r2SCAN+rVV10 run on melt-quenched amorphous Ta2O5-TiO2-HfO2 (40.3 mol% TiO2 and 15.8 mol% HfO2, balance Ta2O5) (remark: a learned potential made the glass; this method failed its lab check; its conductivities tend to be low) finished: Allen-Feldman thermal conductivity (600 K) = 0.870 W/(m K)
r2SCAN+rVV10 run on melt-quenched amorphous MgO-Al2O3-SiO2 (25 mol% Al2O3 and 12.5 mol% SiO2, balance MgO) (remark: a learned potential made the glass; this method failed its lab check; its conductivities tend to be low) finished: Allen-Feldman thermal conductivity at 300 K = 1.42 W/(m K), thermal diffusivity at 300 K = 0.572 mm²/s